Computed values

[GGA-PBEsol] alpha-cristobalite GeO2 in P41212, (001) surface, 5.5 Å film: ionization energy = 8.17 eV
[MACE-MPA-0 (machine-learned potential)] In3BiAlSb3 in R3m, Zn substituting for Al, 1 in 4: substitution energy = 0.04 eV
[GGA-PBEsol] Li6SbAs in R-3m, (10-10) surface, 6.5 Å film: electron affinity = 2.87 eV
[PET-OMat-S (machine-learned potential)] GaNaSe₂ in I4/mcm, no. 140, neutral Na_Ga, 32-atom cell, from the pure elements: formation energy = 1.62 eV
[HSE06@PBE] RbCsO₂ in Imm2, no. 44, (100) facet, 4.2 Å film: calculated band gap = 2.42 eV
[r2SCAN meta-GGA] MoW₂Ge₂Si₄ in C2/m, no. 12, (010) facet, 6.9 Å film: density of states within about 0.2 eV of the Fermi level = 0.659 states/eV per atom
[rev-vdW-DF2] CrCl3 in P3212, sheet, 1 layer: cleavage energy = 0.16 J/m²
[r2SCAN meta-GGA] MnP-type CrP in Pnma: density of states within about 0.2 eV of the Fermi level = 0.783 states/eV per atom
[GGA-PBEsol] Bi₂O₂Se in I4/mmm, no. 139, neutral Seᵢ, 25-atom cell: largest shift of a host atom = 1.102 Å
[SevenNet-0 (machine-learned potential)] AlNi₁₂GeSi₂ in I4/mmm, no. 139: transverse speed of sound in a polycrystal = 2.543 km/s, elastic Debye temperature = 383.8 K
[r2SCAN meta-GGA] L12 GaFe₃ in Pm-3m, no. 221, (111) facet, 4.2 Å film: magnetic moment = 2.05 μB per atom
[GGA-PBEsol] WO₃ in P4/nmm, no. 129 (remark: doubtful): electron effective mass = 0.24 electron masses; vs expt.: WO3 (P21/c): electron mass 0.9 m_e (298 K, approximate value)
[PET-OMat-S+D3(BJ) (machine-learned potential)] YSc2In2N5 in R-3m, neutral Sc vacancy, 30-atom cell, from the pure elements: formation energy = 9.29 eV
[GGA-PBEsol] Co₂Fe₂Mn in Imm2, no. 44, Ir_Co (next to 3 Co, 5 Fe and 4 Mn), 1 in 14 (remark: doubtful): density of states within about 0.4 eV of the Fermi level = 1.461 states/eV per atom, spin polarisation near the Fermi level = -4.79 %, net spin moment of the cell = 23.75 μB, largest spin moment on one atom = 1.970 μB
[GGA-PBEsol] Bh-ordered PtCo, (11-20) facet, 6.7 Å film: mean distance to the nearest neighbour = 2.463 Å, distance between the film's outermost nuclei = 5.301 Å, shortest distance between two atoms = 2.365 Å
[GGA-PBEsol] RuAl2 in I4/mmm, Au substituting for Ru, 1 in 9 (remark: doubtful: it includes the strain energy of another functional's geometry): substitution energy = 1.76 eV